Simulation summary

r2SCAN predicts that an yttrium atom occupying a calcium lattice site in CaAgGe2 (space group Pnma) (1 in 8) has a substitution energy of -0.37 eV.

r2SCAN gives a (110)-oriented surface of Rb2NbF2Br4 (space group C2/m) (5.9 Å film) a mean distance to the nearest neighbour of 2.458 Å, a distance between the film's outermost nuclei of 3.670 Å and a shortest distance between two atoms of 1.925 Å.

OFR2 predicts that a neutral lanthanum-on-silver antisite defect in SrLa2Ag2Al7 (space group C2/m) (36-atom cell, from the pure elements) (remark: doubtful: it includes the strain energy of another functional's geometry) has a formation energy of 1.48 eV.

r2SCAN+D3(BJ) predicts that Ta2CrS5Se (space group Cm) has a volume of 19.4 Å³ per atom.

MS2 predicts that CaHfZrIr2 (space group I-4m2) has a density of states within about 0.4 eV of the Fermi level of 0.619 states/eV per atom.

r2SCAN gives Ag substituting for Mg in MgCuIn4 (space group I4/mcm) (1 in 4) a substitution energy of 0.12 eV.

PBEsol predicts that a neutral Ag vacancy (site 3 of 4) in Ag7Al (space group P4/mmm) (32-atom cell, Ag-rich) has a formation energy of 0.96 eV.

SG4 gives Hf3Co4Ge4 (space group C2/m) a density of states within about 0.4 eV of the Fermi level of 0.693 states/eV per atom.

rVV10 predicts that MnGeCl4 (space group C2/m) (remark: doubtful) has a mean electron effective mass of 2.19 electron masses.

r2SCAN gives a (010)-oriented surface of InAl2B2As5 (space group Cm) (7.5 Å film) an electron affinity of 4.23 eV.

PBEsol predicts that ordered Sn1.5Si1.5N4 (space group Cc) has a transverse speed of sound in a polycrystal of 3.670 km/s and an elastic Debye temperature of 515.0 K.

r2SCAN predicts that a (100)-oriented surface of CaGa2Al2 (space group P4/nmm) (6.4 Å film) has a mean distance to the nearest neighbour of 2.705 Å, a distance between the film's outermost nuclei of 4.752 Å and a shortest distance between two atoms of 2.556 Å.

SOGGA predicts that Fe2Co3Sb4 (space group Cm) has a net magnetic moment of 0.45 μB per atom.

r2SCAN+D3(BJ) gives an isolated sheet of SiSe (space group Cmc2_1) (1 layer) an ionization potential of 4.98 eV.

r2SCAN gives a bismuth atom occupying a silicon lattice site (site 2 of 3) in VSiC2 (space group P3m1) (1 in 12) a substitution energy of 4.07 eV.

HSEsol gives the (001) surface of CaO2 (space group Immm) (6.8 Å film) an electron affinity of 0.99 eV.